Computed values

LDA gives CaPd4Sn2(101) (I4/mcm, #140) (5.8 Å film) (remark: doubtful: it includes the strain energy of another functional's geometry) a surface energy per unit area of 1.4 J/m^2.
PBEsol predicts that BeAs2(001) (P21/c, #14) (11.0 Å film) has a surface energy per unit area of 1.0 J/m^2.
HSE06 predicts that Zr6C5O(010) (C2/m, #12) (4.9 Å film) (remark: doubtful: it includes the strain energy of another functional's geometry) has a surface energy per unit area of 4.1 J/m^2.
PET-OMAD-S (machine-learned potential) gives CsAuS(100) (Cmcm, #63) (10.4 Å film) a surface energy per unit area of 0.1 J/m^2.
PBEsol gives K2HgSnSe4(100) (I-42m, #121) (12.0 Å film) a surface energy per unit area of 0.2 J/m^2.
PET-OMAD-S (machine-learned potential) predicts that Ti2WAl(110) (Fm-3m, #225) (4.5 Å film) has a surface energy per unit area of 2.1 J/m^2.
PBEsol predicts that InAuZrTe3(010) (Cmcm, #63) (14.9 Å film) has a surface energy per unit area of 0.1 J/m^2.
r²SCAN gives Ga2BP3(010) (Cm, #8) (16.3 Å film) a surface energy per unit area of 0.9 J/m^2.